First-principles data

At the ωB97M-V/SMD//B3LYP-D4 level, the intermediate in the aqueous cleavage of the Ge-H bond of Ge(SiH3)2F-H (a cluster model of SiGe) by OH⁻ (3 further explicit waters, etchant at 1 mol/L, associative path; at this point: adduct) shows a Ge–H(leaving group) Wiberg bond index of 0.94, a central Ge atomic charge (IAO) of 0.50 e, an IAO partial charge of the leaving hydrogen atom of -0.09 e and a Ge-O Wiberg bond order (new bond) of 0.58. At the ωB97M-V/SMD//B3LYP-D4 level, the GeH(SiH3)(OH)–H species in the aqueous phase (prior to attack on the bond marked by the dash) shows a Ge–H(leaving group) Wiberg bond index of 0.93, a central Ge atomic charge (IAO) of 0.67 e, an IAO partial charge of the leaving hydrogen atom of -0.11 e, a HOMO energy of -10.157 eV and an ε_LUMO (orbital may be diffuse) of 1.017 eV. According to ωB97M-V/SMD//B3LYP-D4, the transition state in the aqueous cleavage of the Ge-H bond of Ge(GeH3)2(OH)-H (a cluster model of germanium) by water (3 further explicit waters, in pure water, direct path with no adduct; at this point: Ge-O forms, Ge-H breaks and 3 H transfers) has a Ge–H(leaving group) Wiberg bond index of 0.48, a central Ge atomic charge (IAO) of 0.75 e, an IAO partial charge of the leaving hydrogen atom of -0.28 e and a forming-bond Ge–O Wiberg index of 0.65. At the ωB97M-V/SMD//B3LYP-D4 level, the first transition state in the aqueous oxidation of the Ge-H bond of Ge(SiH3)F2-H (a cluster model of SiGe) by peracetic acid (3 further explicit waters, etchant at 1 mol/L, multistep oxidation; at this point: Ge-O forms and H transfer) shows a Ge–H(leaving group) Wiberg bond index of 0.90, a central Ge atomic charge (IAO) of 1.09 e, an IAO partial charge of the leaving hydrogen atom of -0.09 e and a forming-bond Ge–O Wiberg index of 0.26. At the ωB97M-V/SMD//B3LYP-D4 level, the transition state in the aqueous cleavage of the Ge-H bond of Ge(SiH3)3-H (a cluster model of SiGe) by water (3 further explicit waters, in pure water, direct path with no adduct; at this point: Ge-O forms, Ge-H breaks and H transfer) shows a Ge–H(leaving group) Wiberg bond index of 0.52, a central Ge atomic charge (IAO) of 0.13 e, an IAO partial charge of the leaving hydrogen atom of -0.30 e and a forming-bond Ge–O Wiberg index of 0.35. According to ωB97M-V/SMD//B3LYP-D4, the second transition state in the aqueous cleavage of the Ge-H bond of Ge(SiH3)2F-H (a cluster model of SiGe) by F⁻ (3 further explicit waters, etchant at 1 mol/L, associative path; at this point: Ge-F forms, Ge-H breaks and 2 H transfers) has a Ge–H(leaving group) Wiberg bond index of 0.29, a central Ge atomic charge (IAO) of 0.79 e and an IAO partial charge of the leaving hydrogen atom of -0.26 e. At the ωB97M-V/SMD//B3LYP-D4 level, the second intermediate in the aqueous cleavage of the Ge-H bond of GeF3-H by HF (3 further explicit waters, etchant at 1 mol/L, associative path; at this point: adduct) shows a Ge–H(leaving group) Wiberg bond index of 0.85, a central Ge atomic charge (IAO) of 1.59 e, an IAO partial charge of the leaving hydrogen atom of -0.15 e and a Ge-O Wiberg bond order (new bond) of 0.30. At the ωB97M-V/SMD//B3LYP-D4 level, the Ge(OH)3–H species in the aqueous phase (prior to attack on the bond marked by the dash) shows a Ge–H(leaving group) Wiberg bond index of 0.88, a central Ge atomic charge (IAO) of 1.52 e, an IAO partial charge of the leaving hydrogen atom of -0.11 e, a HOMO energy of -11.353 eV and an ε_LUMO (orbital may be diffuse) of 0.874 eV. According to ωB97M-V/SMD//B3LYP-D4, aqueous Ge(GeH3)3-H (before any attack on the bond shown by the dash) has a Ge–H(leaving group) Wiberg bond index of 0.96, a central Ge atomic charge (IAO) of 0.02 e, an IAO partial charge of the leaving hydrogen atom of -0.07 e, a HOMO energy of -9.278 eV and an ε_LUMO (orbital may be diffuse) of 1.232 eV. At the ωB97M-V/SMD//B3LYP-D4 level, the transition state in the aqueous oxidation of the Ge-H bond of GeH3-H by HO2⁻ (3 further explicit waters, etchant at 1 mol/L, one-step oxidation; at this point: Ge-O forms, H-O forms, Ge-H breaks, O-O breaks and H transfer) (remark: probably too high, as this functional overestimates saddles with a long O-O bond) shows a Ge–H(leaving group) Wiberg bond index of 0.61, a central Ge atomic charge (IAO) of 0.41 e, an IAO partial charge of the leaving hydrogen atom of 0.07 e and a forming-bond Ge–O Wiberg index of 0.20. According to ωB97M-V/SMD//B3LYP-D4, the intermediate in the aqueous cleavage of the Ge-H bond of Ge(GeH3)(OH)2-H (a cluster model of germanium) by water (3 further explicit waters, in pure water, associative path; at this point: adduct) has a Ge–H(leaving group) Wiberg bond index of 0.89, a central Ge atomic charge (IAO) of 1.02 e and an IAO partial charge of the leaving hydrogen atom of -0.14 e. According to ωB97M-V/SMD//B3LYP-D4, the transition state in the aqueous oxidation of the Ge-H bond of Ge(GeH3)2(OH)-H (a cluster model of germanium) by peracetic acid (3 further explicit waters, etchant at 1 mol/L, one-step oxidation; at this point: Ge-O forms, H-O forms, Ge-H breaks and O-O breaks) (remark: probably too high, as this functional overestimates saddles with a long O-O bond) has a Ge–H(leaving group) Wiberg bond index of 0.68, a central Ge atomic charge (IAO) of 0.60 e, an IAO partial charge of the leaving hydrogen atom of -0.02 e and a forming-bond Ge–O Wiberg index of 0.10.